{"formula": "non-polar Pbcn phase of Hf0.5Zr0.5O2 with 18.8% of the cations replaced by Sn", "case": "stress-free, one quasi-random Hf13Zr13Sn6O64 cell", "xc": "r2SCAN+rVV10", "unit-cell volume per cation site [Å3]": 36.43}
{"formula": "O_i at the asymmetric 77° GB (9 -5 -4 -3)/(-3 8 -5 -7), hcp Ru", "case": "site ranked 47 of 116 from the most stable by a learned potential, 1.09 solute atoms per nm²", "xc": "LAK + Landauer transport", "remark": "the same calculation in r2SCAN missed its lab check on pure metals' clean boundaries", "change in specific resistance relative to the clean grain boundary [fΩ m²]": 0.087, "specific resistance [fΩ m²]": 0.800, "1 − T̄ for electrons incident from the (9 -5 -4 -3) grain (T̄ = mean transmission probability) [%]": 54.3, "1 − T̄ for electrons incident from the (-3 8 -5 -7) grain (T̄ = mean transmission probability) [%]": 57.8, "area-normalized Landauer conductance [×10¹⁵ S/m²]": 0.7009}
{"formula": "H-covered Si(110)", "case": "reaction SnCl2(g) + H* → SnHCl2* (insertion in a surface bond) at a surface Si atom, 1.25 nm² cell", "xc": "r2SCAN+rVV10", "outward dipole moment of the cell at the transition state relative to the unreacted surface [e Å]": -0.55, "Hirshfeld charge on the reacting Si atom in the transition state [e]": 0.07, "Hirshfeld charge on the reacting H atom in the transition state [e]": -0.11, "Hirshfeld charge on the reacting Sn atom in the transition state [e]": 0.32, "change in the cell's outward dipole (with the products adsorbed, from the surface before the step) [e Å]": -0.52}
{"formula": "polar orthorhombic (Pca21) HfO2 with Si on 3.12% of the cation sites", "case": "stress-free, one quasi-random Hf31SiO64 cell", "xc": "r2SCAN meta-GGA", "remark": "not checked against measurements", "orientationally averaged ε∞": 4.66}